Computed values

At the transition-state theory on optB88-vdW//r2SCAN+rVV10 level, the reaction [C4H9S]* + Ru(EtCp)(NC4H4) → EtCp* + [C4H9S]Ru(NC4H4) (Ru(EtCp)(NC4H4) = (ethylcyclopentadienyl)(pyrrolyl)ruthenium) at a full inhibitor layer of butanethiol (bound by BuSH → C4H9S* + ½ H2; 5.7 per nm²), less one molecule per cell, on clean (0001) facet of Ru (1.57 nm² supercell, gas pressure 10 Pa) (remark: not checked against measurements; an inhibitor lifts off the surface, over an unknown barrier; from a constrained structure, not a true saddle; includes a rearrangement of the surface; the top may be a constrained point on the way into the layer; with estimated vibrations) shows a base-10 logarithm of the unimolecular rate constant from the adsorbed state in s⁻¹ at 250 °C of -14.2.
At the transition-state theory on HSE06-D3(BJ)//r2SCAN+rVV10 level, the reaction O-H* + HfCp2Cl2 → O-Hf(C5H5)Cl2* + CpH (HfCp2Cl2 = dichlorobis(cyclopentadienyl)hafnium) at a full inhibitor layer of (dimethylamino)trimethylsilane (bound by SiMe3(NMe2) + H* → SiC3H9* + C2H7N; 2.8 per nm²) on a-SiO2 (4.1 OH/nm²) (1.45 nm² supercell, gas pressure 10 Pa) (remark: not checked against measurements; a higher saddle may lie on the way; a spectator ligand has slipped on or left its metal; one patch of a glass that a learned potential made; the slab has a lower form; with estimated vibrations) shows a base-10 logarithm of the unimolecular rate constant from the adsorbed state in s⁻¹ at 250 °C of -28.3.
At the transition-state theory on ωB97M-V//r2SCAN+rVV10 level, the reaction [C5H9O2]* + HfCl4 → Cl* + [C5H9O2]HfCl3 at a full inhibitor layer of pivalic acid (bound by tBuCOOH + NH2* → C5H9O2* + NH3; 3.4 per nm²) on amorphous Si3N4 with 4.3 NH2 and 4.3 NH per 100 Å² of surface (1.16 nm² supercell, gas pressure 10 Pa) (remark: not checked against measurements; from a constrained structure, not a true saddle; its edge-sharing tetrahedra may be unusually reactive; one patch of a glass that a learned potential made; the slab has a lower form; with estimated vibrations) shows a base-10 logarithm of the unimolecular rate constant from the adsorbed state in s⁻¹ at 250 °C of -23.2.
According to transition-state theory on rev-vdW-DF2//r2SCAN+rVV10, the reaction Hf(OtBu)4 → Hf(OtBu)3* + OtBu* (Hf(OtBu)4 = tetrakis(tert-butoxo)hafnium) at a full inhibitor layer of ethanol (bound by EtOH → C2H5O* + ½ H2; 6.7 per nm²) on clean (110) facet of W (1.48 nm² supercell, gas pressure 10 Pa) (remark: not checked against measurements; from a constrained structure, not a true saddle; with estimated vibrations) has a base-10 logarithm of the unimolecular rate constant from the adsorbed state in s⁻¹ at 250 °C of -59.6.